First-principles data

compound, space group, case, method, result, expt.
monoclinic HfO₂, -, "+2.4% equibiaxial strain in (001), other strain components zero", r2SCAN+rVV10, conduction-band effective mass 1.51 m_e, -
In3Ga2As5, Cm, -1% biaxial strain in the (100) plane, DFT (PBE), distance from As to its farthest first-shell neighbor 2.684 Å; strain perpendicular to the (100) plane 0.686 %, -
scandium iron silicide Sc₃FeSi₃, "Pnma, orthorhombic", -, DFT (PBE), magnetization M 0.0 μB/atom, -
InAl2N3, Cm, "+3% biaxial strain in the (010) plane, other dimensions held", PBE0@PBE, calculated direct band gap 2.998 eV, -
Y2O3, P-3m1, on the lattice of La2O3, HSE06 hybrid DFT, calculated band gap Eg 5.0 eV, unstrained Y2O3 (Ia-3): band gap 5.6 eV (approximate value)
Mg₃Pb₂As₂O₂, "I4/mmm, tetragonal", -, WC, GH 42.51 GPa; Hill Young's modulus EH 105.2 GPa; stiffness matrix element C11 138.2 GPa; stiffness matrix element C12 63.90 GPa; stiffness matrix element C13 36.03 GPa; stiffness matrix element C33 82.26 GPa, -
Cr2OSI2, Pmm2, at 1 GPa, r2SCAN meta-GGA, magnetization M 1.0 μB/atom, -
TaSSe, "R3m, rhombohedral", -, r2SCAN+D3(BJ), ρ 7.815 g/cm^3; ⟨dNN⟩ 2.508 Å; unit cell dimension a 3.385 Å; c 18.75 Å; mean distance between the tantalum site and the 6 closest atoms 2.530 Å, -